{"formula": "the transition state for diffusion of B into the Ru(0001) surface", "case": "1.7 B atoms/nm², between its most stable site on the surface and that up to 2.15 Å deep", "xc": "rev-vdW-DF2", "height of B relative to the top atomic plane of the clean surface [angstrom]": 0.26, "nearest-neighbor B–Ru distance [angstrom]": 1.90, "Bader charge on B [e]": 0.50}
{"formula": "B at a subsurface interstitial site of Si-terminated tetragonal MoSi2(112)", "case": "1.2 boron atoms per nm², in the most stable of the sites lying up to 2.15 Å under the surface", "xc": "rev-vdW-DF2", "height of B relative to the top atomic plane of the clean surface [angstrom]": -0.95, "nearest-neighbor B–Si distance [angstrom]": 2.01, "nearest-neighbor B–Mo distance [angstrom]": 2.44, "Bader charge on B [e]": -1.59}
{"formula": "B in place of one Cu atom 4.1 Å below the Cu(111) surface", "xc": "rev-vdW-DF2", "height of B relative to the top atomic plane of the clean surface [angstrom]": -4.06, "off-center displacement of B [angstrom]": 0.31, "nearest-neighbor B–Cu distance [angstrom]": 2.28, "Bader charge on B [e]": -0.27, "largest atomic displacement in the host lattice [angstrom]": 0.18}